Calculated properties

Within r2SCAN on HSE06 geometries, substitutional Cu in Ge (at the measured lattice, charge -2, spin 1/2, about Cs symmetry, nucleus: Ge with 4 Ge at 2.45 to 2.46 Å, 4.1 Å from the atom with the most spin, mean of 2 alike) (remark: probably depends on the cell's size; sensitive to the k-mesh) is found to have a spin density integrated over the atom's Voronoi cell of 0.029 electrons. Within r2SCAN+rVV10, a W interstitial in antimonselite (Sb₂Se₃) (remark: the spin is unsure; a lower state may be missing; the guest may have taken a host atom's site) is found to have a number of unpaired electrons (q = +2) of 2 and a local magnetic moment on the W atom in charge state +2, within its PAW sphere of 1.51 μB. Within transition-state theory with Eckart tunneling on ωB97M-V//ωB97X-D3(BJ), the gas-phase oxidative addition CuCp + SiH2Cl2 → Cu(SiH2Cl)CpCl (remark: this method missed its lab check on rates; overstated, as the saddle lies below the reactants; may be far slower at low pressure) is found to have a log10 of the ratio of reaction rate to collision rate at 100 °C in the high-pressure limit of -1.5, a log10 of the ratio of reaction rate to collision rate at 200 °C in the high-pressure limit of -2.3, a log10 of the ratio of reaction rate to collision rate at 300 °C in the high-pressure limit of -2.8 and a log10 of the ratio of reaction rate to collision rate at 400 °C in the high-pressure limit of -3.2. Within HSE06, an N dangling bond (backed by two Si) with S in place of the N near the interface of SiO2 on Si3N4 (4.4 Å into the amorphous Si3N4 from interface 1) (remark: one site in one model) is found to have a total spin magnetisation in charge state 0 of 0.00 μB, a nearest-neighbor distance of the S atom, to Si, charge state 0 of 2.099 Å and an intrinsic atomic orbital charge, S atom, q = 0 of -0.42 e. A random distribution of Mg on the Ir sublattice of Ir in No. 225 (defect-to-lattice-site ratio 5.8:100) was studied in r2SCAN on PBEsol geometries, where its g(E_F), electronic density of states per atom at the Fermi level equals 0.82 states/(eV atom). A Rh dopant on a Si site in β-Si₃N₄ in No. 176 (charge -2, spin 3/2, about Cs symmetry, nucleus: N with 3 Si at 1.70 to 1.75 Å, 4.53 Å from the atom with the most spin, mean of 2 alike) was studied in PBEsol on HSE06 geometries, where its isotropic hyperfine parameter A_iso of ¹⁴N equals 1.71 MHz, its ¹⁴N dipolar HFCC A_dip (A∥ = A_iso + 2A_dip) equals 0.16 MHz, its e²Qq/h (¹⁴N) equals -1.91 MHz and its spin density integrated over the atom's Voronoi cell equals 0.009 electrons. Within RPBE on rescaled r2SCAN geometries, a Cl interstitial in IrSi in No. 62 (energetically most favorable site, Cl supplied by HCl precursor, H₂ given off) (remark: not checked against measurements; the small cell strains the interstitial, raising its energy) is found to have an E_sol (no ZPE) of 5.84 eV and a solution energy including r2SCAN zero-point energy of 5.85 eV. Within r²SCAN, interstitial H in non-crystalline In-Si oxide of metal ratio In:Si = 5:1 (+1 charge, hydroxyl H on an O linked to In at 2.30, 2.31, 2.46 Å, next O at 2.29 Å from H) (remark: a learned potential made the glass; this method's wavenumbers just missed their lab check) is found to have a harmonic wavenumber of the O–H stretching mode of 3582 cm-1, an O-H bond length of 0.976 Å and a q_Bader(H) of 0.59 e. Within r²SCAN, a Zn atom (bonded to 4 O; 3.41 Å from the defect) at an O vacancy holding two H (charge 0; as two H on metals; the missing O was bonded to 2 In, 1 Ga and 1 Zn; nearest metals Zn at 2.1 Å, In at 2.2 Å, Ga at 2.3 Å, In at 2.4 Å and In at 3.3 Å) in amorphous In-Ga-Zn oxide (In:Ga:Zn = 1:2:1) (remark: not checked against measurements; a learned potential made the glass; with the core hole its sign may differ) is found to have an initial-state contribution to the Zn 1s binding energy shift from the average over Zn atoms in the defect-free film of 0.34 eV and an initial-state ΔBE(Zn 1s) vs. the same atom without the defect of -0.08 eV. an As vacancy near the interface of In₀.₅Ga₀.₅P strained in-plane to the GaAs(001) lattice (2.1 Å into the GaAs from interface 1, at a site bonded to 4 Ga, Fermi level at the VBM of GaAs, against grey As) was studied in HISS (remark: one site in one model; includes a wider rearrangement of the stack; not checked against measurements), where its ΔH_f (q = -2) equals 6.81 eV. Within DD-r2SCAN, a C–Li defect pair (C_O–Liᵢ) in quartz (SiO₂) in No. 154 (N↑ − N↓ equivalent to 0 μB at q = +3 and 1 μB at q = +2) (remark: the same atoms are lower as another defect; one charge is never the lowest (negative U); the pair isn't bound at some charges; an unsure charge correction; such barriers missed their lab check, and real ones can be far lower) is found to have a hole capture barrier E_b (classical, CCD, initial charge state q = +2) of 0.31 eV and a hole capture barrier from Marcus theory (initial charge state +2) of 0.27 eV. Within PBE0-D3(BJ)//ωB97X-D3(BJ), the reactant complex of the gas-phase oxidative addition Ir(C2H4)Cp + N2H4 → Ir(C2H4)(NH2)2Cp (spin-zero state) (remark: not checked against measurements) is found to have a H_rel (298 K, separated reactants as zero) of -136.8 kJ mol⁻¹. Within RPBE//rev-vdW-DF2, the CH₃N(CH₃)CH₂CHCH₂–NiSi(010) adsorption system (nickel/silicon surface termination, Miller indices in the b < a < c setting) (remark: the same calculation in rev-vdW-DF2 missed its lab check) is found to have a ΔE_ads (negative for stable adsorption) of -1.24 eV and a formation energy (gas-phase references: CH₄, NH₃, H₂) of 4.92 eV. ZnO (wurtzite), Co content 33.3% of cation sites (fully relaxed, single Zn₃₂Co₁₆O₄₈ SQS, single domain) was studied in HSE06 (remark: not checked against measurements; an electronic state is unsure), where its elastic constant C11 equals 210 GPa, its elastic constant C12 equals 123 GPa, its elastic constant C13 equals 107 GPa, its elastic constant C33 equals 213 GPa and its elastic constant C44 equals 40 GPa. A Si–Zn defect pair (Si_Al–Zn_Al) in alpha-Al₂O₃ in No. 167 (charge -1, spin 1/2, about C1 symmetry, nucleus: O with 1 Si at 1.74 Å and 3 Al at 1.89 to 2.08 Å, 1.74 Å from the atom with the most spin) was studied in r2SCAN on HSE06 geometries (remark: this charge is never the stable one), where its spin density integrated over the atom's Voronoi cell equals 0.052 electrons. A Ga–vacancy defect pair (Ga_In–V_In) in cubic In₂O₃ (defect charge -1, In site with CN = 6, host d(In–O) = 2.13–2.23 Å) was studied in r²SCAN (remark: such values missed their lab check), where its defect-induced change in the 1s binding energy of one oxygen atom 3.1 Å from the center of the defect (initial-state model, relative to the perfect crystal) equals 1.00 eV, its defect-induced change in the 1s binding energy of one oxygen atom 3.2 Å from the center of the defect (initial-state model, relative to the perfect crystal) equals -1.31 eV, its defect-induced change in the 1s binding energy of one oxygen atom 3.5 Å from the center of the defect (initial-state model, relative to the perfect crystal) equals -0.18 eV and its defect-induced change in the 1s binding energy of one oxygen atom 4.0 Å from the center of the defect (initial-state model, relative to the perfect crystal) equals -1.03 eV.